Bi2 Li1 P1 Zn4 (P4/mmm, no. 123), at 3 GPa
functional: DFT (PBE)
remark: doubtful
density of states within about 0.2 eV of the Fermi level: 0.139 states/eV per atom

WC-type vanadium nitride
functional: vdW-DF-cx
remark: doubtful
density of states within about 0.2 eV of the Fermi level: 0.147 states/eV per atom

CrVS4 (P-6m2), +4.5% shear strain between [11-20] and [0001]
functional: vdW-DF-C09
density of states within about 0.2 eV of the Fermi level: 0.454 states/eV per atom
spin polarisation near the Fermi level: -13.45 %
largest spin moment on one atom: 0.361 μB
energy relative to the unstrained cell: 1.871 meV/atom
shear stress: 0.755 GPa

PdPt2 (P-3m1), on the lattice of PdNi2
functional: DFT (PBEsol)
remark: doubtful
density of states within about 0.2 eV of the Fermi level: 1.235 states/eV per atom

TiVP2 (Imm2), +1.6% biaxial strain in the (010) plane
functional: DFT-LDA
remark: doubtful: the smearing may have much effect on the result
density of states within about 0.2 eV of the Fermi level: 0.920 states/eV per atom
mean Fermi velocity: 1.863 10⁵ m/s
largest spin moment on one atom: 0.000 μB

Ge1 Mo2 Si3 (Amm2, no. 38)
functional: LAK
remark: doubtful
density of states within about 0.2 eV of the Fermi level: 0.066 states/eV per atom

Mn6 N2 Pt1 Ru1 (P4/mmm, no. 123), +2% biaxial strain in the (110) plane
functional: DFT (PBE)
remark: doubtful
density of states within about 0.2 eV of the Fermi level: 0.702 states/eV per atom
spin polarisation near the Fermi level: 18.01 %
largest spin moment on one atom: 3.310 μB
energy relative to the unstrained cell: 8.671 meV/atom
mean in-plane stress, positive in tension: 6.184 GPa

In4N3P (P3m1)
functional: r2SCAN meta-GGA
density of states within about 0.2 eV of the Fermi level: 0.078 states/eV per atom

SnTe (tin telluride) (R-3m, no. 166), on the lattice of GeTe
functional: rVV10
remark: doubtful
density of states within about 0.2 eV of the Fermi level: 0.095 states/eV per atom

C2 Ge2 Hf1 Si3 (P3m1, no. 156)
functional: DFT (PBE)
density of states within about 0.2 eV of the Fermi level: 0.274 states/eV per atom

Se4 W1 Zr1 (P3m1, no. 156)
functional: vdW-DF-C09
density of states within about 0.2 eV of the Fermi level: 0.337 states/eV per atom

B27 titanium monosilicide, +2% biaxial strain in the (001) plane
functional: DFT (PBEsol)
density of states within about 0.2 eV of the Fermi level: 0.302 states/eV per atom
energy relative to the unstrained cell: 11.55 meV/atom
mean in-plane stress, positive in tension: 6.155 GPa

O6 Ru1 Sr2 Ta1 (P4/mmm, no. 123), +1.6% biaxial strain in the (001) plane, other dimensions held
functional: r2SCAN meta-GGA
density of states within about 0.2 eV of the Fermi level: 0.209 states/eV per atom
spin polarisation near the Fermi level: -80.02 %
largest spin moment on one atom: 0.831 μB
mean in-plane stress, positive in tension: 7.126 GPa

Fe4 La1 Sc1 (F-43m, no. 216)
functional: revPBE
density of states within about 0.2 eV of the Fermi level: 1.075 states/eV per atom
spin polarisation near the Fermi level: -27.94 %
largest spin moment on one atom: 2.004 μB

C1 N3 Ta2 Ti2 (Pmm2, no. 25)
functional: DFT (PBE)
density of states within about 0.2 eV of the Fermi level: 0.400 states/eV per atom

Mo1 N3 W2 (I4/mmm, no. 139)
functional: DFT (PBE)
density of states within about 0.2 eV of the Fermi level: 0.313 states/eV per atom
shear modulus (Hill average): 170.7 GPa
Young's modulus (Hill average): 438.9 GPa
elastic constant C11: 653.0 GPa
elastic constant C12: 337.8 GPa
elastic constant C13: 136.8 GPa